| Compound | Symmetry | System | Functional | Remark | Result |
|---|---|---|---|---|---|
| amorphous mixed oxide of indium, gallium and zinc in the atomic proportions 10:1:1 | - | O atom (bonded to 2 In and 1 Zn; 3.06 Å from the defect) at interstitial H (charge -1; as H on metal; nearest metals Zn at 1.8 Å, In at 1.9 Å, In at 2.9 Å, In at 3.3 Å and In at 3.4 Å) | r²SCAN | such values missed their lab check; a learned potential made the glass; the structure isn't a minimum in HSE06; usually not the lowest form at this charge | C_Q(¹⁷O) 2.26 MHz; quadrupolar asymmetry parameter η_Q 0.60 |
| InGaZnO4 | P2/m | Os on Ga's site, Ga and Zn ordered in rows, charge 0, spin 3/2, about Cs symmetry, nucleus: O with 2 Ga at 1.87 to 2.14 Å and 2 Zn at 1.98 Å, 3.63 Å from the atom with the most spin | r²SCAN on HSE06 geometries | in a test radical the isotropic part was over 25% off the all-electron value | a_iso(¹⁷O) -7.59 MHz; uniaxial hyperfine constant b of the oxygen-17 nucleus (A∥ = a + 2b) -0.89 MHz |
| a-In-Ga-O (cation ratio In:Ga = 3:1) | - | In atom (bonded to 5 O; 3.76 Å from the defect) at interstitial H (charge -1; as H on metal; nearest metals In at 1.7 Å, In at 2.0 Å, In at 3.0 Å, In at 3.3 Å and In at 3.4 Å) | HSE06 on r²SCAN geometries | such values missed their lab check, which had only other elements; a learned potential made the glass; usually not the lowest form at this charge | indium-115 quadrupolar coupling C_Q 212 MHz |
| MoO2(acac)2 adsorbed on Mo(321) precovered with 5.4 CO per nm² | - | 1.67 nm² cell, acac: acetylacetonate | RPBE//rev-vdW-DF2 | the same calculation in rev-vdW-DF2 missed its lab check on clean surfaces | adsorption energy ΔE_ads (exothermic negative) -1.17 eV |
| a-SiO2/ML-MoS2 | - | O vacancy (charge 0; 1.8 Å into the amorphous SiO2 from the interface; nearest its centre are Si at 1.3 Å, Si at 1.6 Å and O at 2.2 Å) in a stack | PBEsol on HSE06+D3(BJ) geometries | atoms' shifts narrowly missed their lab check; one small model of the interface | defect-induced O 1s XPS binding energy shift in the initial-state approximation for the one atom of the higher-valued of 2 types located 2.7 Å from the center of the defect -0.03 eV; defect-induced initial-state Si 2p CLS of a single atom at 3.3 Å from the centre of the defect -0.14 eV; defect-induced initial-state O 1s CLS of a single atom at 3.3 Å from the centre of the defect -0.05 eV; defect-induced initial-state Si 2p CLS of a single atom at 3.5 Å from the centre of the defect 0.02 eV; defect-induced initial-state Si 2p CLS of a single atom at 3.6 Å from the centre of the defect -0.08 eV; defect-induced initial-state S 2p CLS of a single atom at 3.6 Å from the centre of the defect 0.01 eV |
| Co | P63/mmc | step edge parallel to [1-210] (vicinal tilt toward (10-10)) between (10-11) terraces, (20-21) vicinal slab, no reconstruction, step height 1 layer, terrace width 8.0 Å, short first interlayer spacing on the terrace, second-lowest-energy step-edge termination (PBEsol), minimum coordination number 6 at Co, evaluated at the Co site of coordination number 10 within 2.92 Å | PBEsol | - | displacement Δz from the ideal bulk site along the outward normal of the vicinal surface 0.09 Å; average change from bulk in the lengths of bonds to neighboring atoms 0.2 %; mean energy of the filled d states (E_F set to zero) -2.12 eV; atomic moment μ_at 1.70 Bohr magnetons |
| β-Si3N4(0001) with NH2 and NH coverages of 6.0 and 6.0 nm⁻² | - | etch step (*N)SnF3 + HF(g) → *NH + SnF4(g) (HF breaking the last Sn-N back bond; once the site has reacted with 2 HF; Sn in place of the reacting Si atom; the site also has a dative bond to *NH; the site also has a dative bond to *NH2), lateral cell size: 1.50 nm² | rev-vdW-DF2//r²SCAN+rVV10 | r2SCAN+rVV10 missed its lab check on barriers | activation energy from the adsorbed state 1.29 eV |
| Re | P63/mmc | free-standing 0.64 nm diameter [2-1-10] nanowire, 6 atoms per repeat | RPBE on rescaled r²SCAN geometries | - | electronic density of states at the Fermi energy, N(E_F) 1.27 states/(eV atom) |
| α-Al2O3 | R-3c | Ca on Al's site next to interstitial Cu, charge -1, spin 1/2, about C3 symmetry | HSE06 | this charge is never the stable one | total aluminum spin population 0.33 electrons; total calcium spin population 0.00 electrons; total copper spin population 0.22 electrons; total oxygen spin population 0.44 electrons |
| amorphous In-Ga-Zn oxide (In:Ga:Zn = 2:3:1) | - | O atom (bonded to 2 In and 1 Ga at 1.83 to 2.10 Å), defect-free, quenched sample 4 | r²SCAN with semicore states | such values missed their lab check; a learned potential made the glass | C_Q(¹⁷O) 5.65 MHz |
| a-Si:H with 10 at.% H (H12Si108 model) | - | reaction Si-H + HCl → Si-Cl + H2 of one molecule with one Si-H bond, representative 1.49 Å Si–H bond, attacked Si with 2 H + 2 Si neighbours, leaving H with 1 Si | r²SCAN on r²SCAN+rVV10 geometries | not checked against measurements; a learned potential made the glass; some cells of the glass have a lower form | energy of the pre-reaction complex relative to the gas-phase molecule and the bare glass 1.80 eV |
| indium aluminum phosphide (InAlP2) | P-4m2 | Fe at an interstitial site, chemical potentials referenced to the elemental phases | rev-vdW-DF2 with HSE06 band edges | a lower state may be missing; not checked against measurements | formation energy with the Fermi level at midgap 2.22 eV; most stable charge state with the Fermi level at midgap 1 e |